Calculated properties

1. Al2In2OS5 (C2), (100) surface plane, 18.1-Å-thick slab: r2SCAN surface energy γ 0.53 J m⁻²
2. C2HfZr (P4/mmm), (110) surface plane, 7.0-Å-thick slab: PBE (remark: doubtful: it includes the strain energy of another functional's geometry) surface energy γ 1.70 J m⁻²
3. Ge2HfSi2Ti (F222), (110) surface plane, 8.6-Å-thick slab: MACE-MPA-0 (machine-learned potential) surface energy γ 1.82 J m⁻²
4. wurtzite MgTe (P63mc), (11-20) surface, 16.0 Å film: PW91 surface energy γ 0.32 J m⁻²
5. NiRuSi2 (Pmn21), (010) surface plane, 10.9-Å-thick slab: PBE surface energy γ 2.66 J m⁻²
6. GeNi (Pmmn), (010) surface plane, 6.7-Å-thick slab: PBEsol (remark: doubtful: it includes the strain energy of another functional's geometry) surface energy γ 1.43 J m⁻²
7. monoclinic Co3Se4, (001) surface plane, 10.6-Å-thick slab: PBEsol surface energy γ 1.28 J m⁻²
8. HgSe (P3221), (10-10) surface plane, 12.4-Å-thick slab: MACE-MPA-0 (machine-learned potential) surface energy γ 0.15 J m⁻²
9. Si6VW2 (Fmmm), (001) surface plane, 6.8-Å-thick slab: WC (remark: doubtful: it includes the strain energy of another functional's geometry) surface energy γ 2.55 J m⁻²
10. NbO (Pm-3m), (110) surface plane, 4.0-Å-thick slab: MACE-MPA-0 (machine-learned potential) surface energy γ 2.37 J m⁻²
11. C49 Si2Ti, (001) surface plane, 9.0-Å-thick slab: LDA (remark: doubtful: it includes the strain energy of another functional's geometry) surface energy γ 1.99 J m⁻²
12. As2CaPd2 (I4/mmm), (100) surface plane, 4.3-Å-thick slab: r2SCAN surface energy γ 0.80 J m⁻²
13. GaP, (110) surface plane, 15.4-Å-thick slab: MS2 (remark: doubtful: it includes the strain energy of another functional's geometry) surface energy γ 0.89 J m⁻² [experiment: surface energy = 0.94 J/m² ((110) face, fracture energy, fracture experiments)]
14. NbRu2Ti (P4/mmm), (110) surface plane, 6.5-Å-thick slab: PBE (remark: doubtful: it includes the strain energy of another functional's geometry) surface energy γ 2.35 J m⁻²
15. monoclinic ClKO3 (P21/m), (010) surface plane, 8.4-Å-thick slab: PBEsol surface energy γ 0.19 J m⁻²
16. NbTaTe8 (P422), (100) surface plane, 13.3-Å-thick slab: PET-MAD-S 1.6 (machine-learned potential) surface energy γ 0.06 J m⁻²
17. TiMo (Cmmm), (010) surface, 4.6 Å film: r2SCAN surface energy γ 2.41 J m⁻²
18. GeSi5W3 (Fmm2), (010) surface plane, 13.8-Å-thick slab: PBE surface energy γ 2.32 J m⁻²
19. IrRu (P-6m2), (11-20) surface plane, 8.1-Å-thick slab: PBEsol surface energy γ 3.76 J m⁻²
20. wurtzite InN (P63mc), (10-10) surface, 12.4 Å film: RPBE (remark: doubtful: it includes the strain energy of another functional's geometry) surface energy γ 1.07 J m⁻²
21. α-Zr (P63/mmc), (10-10) surface, 5.5 Å film: r2SCAN (remark: doubtful: it includes the strain energy of another functional's geometry) surface energy γ 1.87 J m⁻² [experiment: Zr (α (hcp), P63/mmc): mean surface energy = 1.9 J/m²]
22. V (Im-3m), (110) surface plane, 8.4-Å-thick slab: PBEsol surface energy γ 2.67 J m⁻² [experiment: V (bcc, Im-3m): mean surface energy = 2.5 J/m²]
23. hcp Re (P63/mmc), (11-20) surface plane, 8.3-Å-thick slab: PBEsol (remark: doubtful: it includes the strain energy of another functional's geometry) surface energy γ 3.81 J m⁻²
24. C2GeSn3 (P3m1), (11-20) surface plane, 3.7-Å-thick slab: PET-OMAD-S (machine-learned potential) surface energy γ 0.81 J m⁻²